{"formula": "ordered AlTe0.5Se0.5", "case": "ultrathin sheet", "xc": "r²SCAN", "remark": "doubtful", "conduction band minimum below the vacuum level [eV]": 3.58}
{"formula": "zinc blende ZnSe(110) surface", "case": "8.0 Å thick layer", "experimental value": "surface energy = 0.6 J/m² ((110) face, fracture energy, fracture experiments)", "xc": "TPSS", "remark": "doubtful: it includes the strain energy of another functional's geometry", "surface energy σ [J/m²]": 0.29}
{"formula": "hcp Re", "sg": "P63/mmc", "xc": "rev-vdW-DF2", "D(E) averaged from about 0.4 eV below to about 0.4 eV above E_F [states/eV per atom]": 0.837}
{"formula": "MoSi4C5", "sg": "P3m1", "xc": "GFN1-xTB (tight binding)", "C33 [GPa]": 333.3, "C44 [GPa]": 47.21, "Poisson's ratio from the Hill-averaged bulk and shear moduli": 0.321}